DFT results

formula & space group & functional & remark & net magnetic moment [μB per atom] \\
\hline
CuCo2Ge2 & Pnma & r²SCAN & - & 0.0 \\
Rb2SnO3 (rubidium stannate) & Cmcm & r2SCAN+rVV10 & - & 0.0 \\
Pd5Se8 & F-43m & r2SCAN+rVV10 & - & 0.0 \\
KCOF3 & P21/c & HSE06+D3 & - & 0.0 \\
LiNaTe & Pnma & r²SCAN & - & 0.0 \\
alpha-cesium monoantimonide & P212121 & HSE & - & 0.0 \\
Co3Mg2Si & R-3m & r²SCAN & the magnetic order is undecided & 0.0 \\
double perovskite IrCoLa2O6 & - & r²SCAN & - & 0.4 \\
SnHgS3 & P21/m & r2SCAN+rVV10 & - & 0.0 \\
Sn2ZnCaAs4 & I-4 & r2SCAN+rVV10 & - & 0.0 \\
Rb3Tl7Bi4 & C2/m & r2SCAN+rVV10 & - & 0.0 \\
Al3O3N & R-3m & r²SCAN & - & 0.0 \\
Os3CoNd2 & R-3m & r²SCAN & 4f moments left out & 0.2 \\
kotoite-type magnesium orthoborate & - & HSE & - & 0.0 \\
BaBi2O6 & P-31m & r²SCAN & - & 0.0 \\
(NH4)2HgCl4 & Cmce & HSE06+D3 & - & 0.0 \\
SbTe & P-3m1 & rev-vdW-DF2 & - & 0.0 \\
rhombohedral sodium azide & - & r2SCANh & - & 0.0 \\
Y2GeS & R-3m & r²SCAN & - & 0.0 \\
Hf5N2 & R-3m & r²SCAN & - & 0.0 \\
Sr2ZnSi3 & Fmmm & r²SCAN & - & 0.0 \\
SnInTe3 & R-3 & r2SCAN+rVV10 & - & 0.0 \\
Nb7Ba8O24 & P-3m1 & r²SCAN & - & 0.0 \\
Au2(SeO3)2(SeO4) & Cmc21 & HSE06+D3 & - & 0.0 \\